{"formula": "NiAg2Al5", "sg": "R3m", "case": "(11-20) facet, t_film = 4.3 Å", "xc": "PBEsol", "remark": "doubtful: the cells may differ in a second way, such as a distortion that only some of them made, so their differences needn't come from the stated change", "mean nearest-neighbour distance [Å]": 2.560}
{"formula": "ScNiGa2", "sg": "Cmcm", "case": "(001) facet, t_film = 9.6 Å", "xc": "r2SCAN", "mean nearest-neighbour distance [Å]": 2.488, "vertical distance between the film's topmost and bottommost nuclei [Å]": 8.800, "closest atom–atom distance [Å]": 2.390}
{"formula": "PbCdOCl2", "sg": "P21/c", "case": "(010) facet, t_film = 18.1 Å", "xc": "HSE06", "mean nearest-neighbour distance [Å]": 2.352, "vertical distance between the film's topmost and bottommost nuclei [Å]": 18.22, "closest atom–atom distance [Å]": 2.211}
{"formula": "Sn3S2Se4", "sg": "C2/m", "case": "atomically thin sheet, layer count 2", "xc": "r2SCAN+D3(BJ)", "mean nearest-neighbour distance [Å]": 2.629, "separation of the outermost nuclei along the surface normal [Å]": 9.435, "average layer spacing d_avg [Å]": 6.190}
{"formula": "Co2Ag", "sg": "P-3m1", "case": "(10-11) facet, t_film = 6.7 Å", "xc": "r2SCAN", "mean nearest-neighbour distance [Å]": 2.464, "vertical distance between the film's topmost and bottommost nuclei [Å]": 5.270, "closest atom–atom distance [Å]": 2.352}
{"formula": "NbIr", "case": "(001) film, about 10 Å thick, with Ta for the outermost Nb", "xc": "PBEsol", "mean nearest-neighbour distance [Å]": 2.684, "separation of the outermost nuclei along the surface normal [Å]": 7.586, "distance from a substituted site to the nearest host atom in the film [Å]": 2.651}
{"formula": "Ta3Nb2C5", "sg": "Immm", "case": "(010) facet, t_film = 6.7 Å", "xc": "r2SCAN", "mean nearest-neighbour distance [Å]": 2.160, "vertical distance between the film's topmost and bottommost nuclei [Å]": 4.662, "closest atom–atom distance [Å]": 2.079}
{"formula": "TaPd2Zn", "case": "(110)-cut slab, thickness ≈ 8 Å, Rh substituted for the outermost Pd", "xc": "PBEsol", "mean nearest-neighbour distance [Å]": 2.645, "separation of the outermost nuclei along the surface normal [Å]": 6.123, "distance from a substituted site to the nearest host atom in the film [Å]": 2.643}
{"formula": "Ru3Ir", "sg": "P-6m2", "case": "(11-20) surface, 4.0 Å film", "xc": "r2SCAN", "mean nearest-neighbour distance [Å]": 2.457, "vertical distance between the film's topmost and bottommost nuclei [Å]": 2.483, "closest atom–atom distance [Å]": 2.440}
{"formula": "MgNb2Ir3", "sg": "P4/mmm", "case": "(110) facet, t_film = 6.2 Å", "xc": "r2SCAN", "mean nearest-neighbour distance [Å]": 2.644, "vertical distance between the film's topmost and bottommost nuclei [Å]": 4.593, "closest atom–atom distance [Å]": 2.524}
{"formula": "Y4N2Te3", "sg": "C2/m", "case": "(010) facet, t_film = 6.1 Å", "xc": "r2SCAN", "mean nearest-neighbour distance [Å]": 2.452, "vertical distance between the film's topmost and bottommost nuclei [Å]": 4.636, "closest atom–atom distance [Å]": 2.069}
{"formula": "Ti2Ru5Al3", "sg": "P2/m", "case": "(110) surface, 11.1 Å film", "xc": "r2SCAN", "mean nearest-neighbour distance [Å]": 2.519, "vertical distance between the film's topmost and bottommost nuclei [Å]": 10.18, "closest atom–atom distance [Å]": 2.375}